Simulation summary

## a (100) superlattice of rutile TiO2 and SiO2, 1 and 3 cation planes in turn, stress-free, space group P2/m, the ideal rutile cell's axes, single domain at 0 K and fixed strain
r²SCAN+rVV10 with PBEsol's Born charges and ε∞ results
remark: this method missed its lab check; undoped rutile TiO2 comes out much too soft
secant permittivity along the layer normal between ±1 MV/cm: 15.8
out-of-plane ΔP at E = 1 MV/cm: 1.31 μC cm⁻²
stored energy density U at 1 MV/cm along the stacking direction: 0.65 J/cm³

## H-capped silicon (100)-(2×1) surface, one H on each atom of the dimers, reaction Mo(NMe2)4 → Mo(NMe2)3* + NMe2* (opening one of the surface's Si-Si bonds; Mo(NMe2)4 = tetrakis(dimethylamido)molybdenum), A = 1.18 nm² per cell
optB88-vdW//r²SCAN+rVV10 results
remark: r2SCAN+rVV10 missed its lab check on barriers; a higher saddle may lie on the way; a structure isn't fully relaxed; an electron probably moves on adsorption; an unconfirmed saddle
ΔE‡ (from the adsorbed state): 1.01 eV

## aqueous conversion of [Ga(HO2)3(H2O)2] (trigonal bipyramidal, singlet, ligand bound by 3 O, protonated at O ×3) to [Ga(HO2)2(H2O2)(OH)(H2O)] (trigonal bipyramidal, singlet, ligand bound by 2 O and 1 OH, protonated at O ×3 and coordinated O), balanced by liquid water; ligand, in any protonation state: peroxide
ωB97M-V/SMD//B3LYP-D4 with no outer waters results
remark: not checked against measurements
standard Gibbs energy change at 25 °C: 4.1 kJ/mol

## the gas-phase ion-pair formation e⁻ + HiPr-fmd → (CH3)2CHNCHNH⁻ + iPr⁺ + e⁻, parent molecule: N,N'-diisopropylformamidine
r²SCAN-D4//ωB97X-D3(BJ) results
remark: not checked against measurements
thermochemical onset at 0 K: 8.68 eV

## SiMe3(NMe2) adsorbed on TiN(111), with a full layer of NH in the places of the next N, intact molecule, surface coverage 1.08 nm^-2
vdW-DF2 results
remark: not checked against measurements; an idealized termination
energy of adsorption, negative when adsorption is favorable: -0.60 eV

## thermal ALD of TiSi2 on Si-terminated C54-TiSi2(111) from Ti(CH3)Cl3, then SiH3CH3, doses: 10 Pa for 2 s then 100 Pa for 10 s, with 5 s purges
a mean-field microkinetic model on rev-vdW-DF2 (worse than guessing on published processes) results
remark: this model missed its lab check; the model has no sink for the precursor's carbon, so any that stays limits growth; saturation is unsure, as dense layers rebuild the surface; no growth of TiSi2, with solid C favoured; that may be false, as this functional puts deposition too far uphill; not yet steady
net growth per cycle (GPC) of Si at 300 °C: 0.00 atoms/nm²
net growth per cycle (GPC) of Ti at 300 °C: 0.00 atoms/nm²

## gaseous Ni(SiH2Cl)Cl
ωB97X-D3(BJ) results
remark: a species has a lower, rearranged form
dipole moment: 3.52 D

## amorphous-phase InGaZnO4, Zn atom (neighbours O at 1.86, 1.87 and 1.92 Å; nearest metal Zn at 3.08 Å; 2.21 Å from the defect) at an O vacancy (charge +2; the missing O was bonded to 1 In, 1 Ga and 1 Zn; nearest metals In at 2.1 Å, Zn at 2.2 Å, Ga at 2.4 Å, Zn at 2.9 Å and Zn at 3.0 Å)
HSE06 ΔSCF on r²SCAN geometries results
remark: not checked against measurements; a learned potential made the glass; without the cell's charged background, about 0.2 eV higher per unit of positive charge
Zn 2p XPS binding energy shift vs. the mean over Zn atoms in the defect-free film: 0.57 eV

## gas-phase dissociative ionization e⁻ + SiMe2F2 → SiMeF2 + CH3⁺ + 2 e⁻
PBE0-D3(BJ)//ωB97X-D3(BJ) results
remark: not checked against measurements
thermochemical onset at 0 K: 14.02 eV

## Cl transfer from adsorbed SiCl4 to the Ni/Si-terminated NiSi(010) surface (unit cell with b < a < c) to give SiCl3* and Cl*
r²SCAN+rVV10//rev-vdW-DF2 results
remark: not checked against measurements
reaction energy for separately adsorbed reactants and products: -1.45 eV

## near-interfacial V_O defect with one N atom added, a-HfO2 on a-InGa3Zn2O8, a-HfO2 side of interface 1, d = 1.0 Å
HSE06 results
remark: one site in one model; includes a wider rearrangement of the stack; not checked against measurements
dissociation energy for release of a free N atom, defect charge q = +1 in both initial and final states: 4.51 eV

## reaction Ru(dmpd)2* + O* → Ru(CH3C(CH)CHC(CH2)CH3)(dmpd)* + OH* on Ru(0001), dmpd: 2,4-dimethylpentadienyl
optB88-vdW//rev-vdW-DF2 results
remark: the same calculation in rev-vdW-DF2 missed its lab check; a lower path, on which other bonds change too, may exist
reaction barrier referenced to the separately adsorbed reactants: 1.23 eV